With HISS, we obtain for the (110) face of CaNiIn4 [Cmcm] (4.2 Å thick film) (remark: doubtful) a density of states within about 0.2 eV of the Fermi energy of 0.533 states/eV per atom. With HSE06, we obtain for the (010) surface of Pd6Ag5Bi [Cmmm] (6.2 Å film) (remark: doubtful) a density of states within about 0.2 eV of the Fermi energy of 0.219 states/eV per atom. With HISS, we obtain for the (11-20) face of ZrTi2VN4 [R-3m] (7.5 Å thick film) a density of states within about 0.2 eV of the Fermi energy of 0.288 states/eV per atom. Calculations on the (10-10) face of W5Mo3 [R32] (8.2 Å thick film) with PBEsol yield a density of states within about 0.2 eV of the Fermi energy of 0.984 states/eV per atom. With HSE06, we obtain for a (10-10) film of Ti2NiAl3 (about 9 Å thick (on the ordered crystal's own axes), with Cu for the outermost Al) a density of states within about 0.2 eV of the Fermi energy of 0.381 states/eV per atom, a spin polarization around the Fermi energy of 24.80 % and a largest atomic spin magnetic moment of 1.341 Bohr magnetons. With PBEsol, we obtain for the (001) face of BaIr4Ge6 [I-42m] (9.0 Å thick film) a density of states within about 0.2 eV of the Fermi energy of 0.453 states/eV per atom. With r²SCAN, we obtain for TiCu4 [I4/m] a density of states within about 0.2 eV of the Fermi energy of 0.483 states/eV per atom. Calculations on the (110) face of CaYCu2Ga4 [Amm2] (7.1 Å thick film) with PBEsol (remark: doubtful) yield a density of states within about 0.2 eV of the Fermi energy of 0.385 states/eV per atom. Calculations on the (001) face of AgCu3In [P-1] (18.2 Å thick film) with N12 yield a density of states within about 0.2 eV of the Fermi energy of 0.318 states/eV per atom. Calculations on NiCu2Al3 [P4/mmm] with PBEsol yield a density of states within about 0.2 eV of the Fermi energy of 0.227 states/eV per atom. Calculations on the (10-10) surface of Y3AuAl3Si2 [P-62m] (17.9 Å film) with r²SCAN yield a density of states within about 0.2 eV of the Fermi energy of 0.394 states/eV per atom. Calculations on the (10-10) face of Y3IrPd2Al3 [P-62m] (12.1 Å thick film) with LDA yield a density of states within about 0.2 eV of the Fermi energy of 0.697 states/eV per atom. With HSE06, we obtain for the (101) face of Mo5Ir4Ni [P4/mmm] (10.8 Å thick film) a density of states within about 0.2 eV of the Fermi energy of 0.580 states/eV per atom. Calculations on the (100) face of IrRh2Zn [I-4m2] (7.6 Å thick film) with r2SCAN+SOC yield a density of states within about 0.2 eV of the Fermi energy of 0.942 states/eV per atom. Calculations on a (100) film of LuAu3 (about 7 Å thick, with Cu for the outermost Au) with HSE06 yield a density of states within about 0.2 eV of the Fermi energy of 0.360 states/eV per atom. Calculations on the (110) face of Fe4PtPd2Ni3 [P4mm] (7.4 Å thick film) with r²SCAN yield a density of states within about 0.2 eV of the Fermi energy of 0.722 states/eV per atom, a spin polarization around the Fermi energy of -67.76 % and a largest atomic spin magnetic moment of 3.359 Bohr magnetons. With MS-B86bl, we obtain for the (110) face of Nb2CN [Cmc21] (12.4 Å thick film) a density of states within about 0.2 eV of the Fermi energy of 0.473 states/eV per atom. Calculations on the (100) face of Y2AuSi2 [P4/mbm] (13.6 Å thick film) with LDA yield a density of states within about 0.2 eV of the Fermi energy of 0.543 states/eV per atom. Calculations on the (101) face of Rh5InAl4 [P4/mmm] (8.7 Å thick film) with HSE06 yield a density of states within about 0.2 eV of the Fermi energy of 0.251 states/eV per atom. Calculations on TaO [Pm-3m] with PBEsol yield a density of states within about 0.2 eV of the Fermi energy of 0.303 states/eV per atom. With HSE06, we obtain for the (110) face of La5YAg4 [P4/mmm] (7.9 Å thick film) a density of states within about 0.2 eV of the Fermi energy of 0.882 states/eV per atom. Calculations on the (11-20) face of InSnBi [P3m1] (6.8 Å thick film) with HSE06 (remark: doubtful) yield a density of states within about 0.2 eV of the Fermi energy of 0.258 states/eV per atom. With r²SCAN, we obtain for the (10-10) face of Hf2IrAl3 [P63/mmc] (13.5 Å thick film) a density of states within about 0.2 eV of the Fermi energy of 0.775 states/eV per atom. Calculations on the (100) surface of Ti3Se [I-4] (10.1 Å film) with r²SCAN yield a density of states within about 0.2 eV of the Fermi energy of 1.031 states/eV per atom.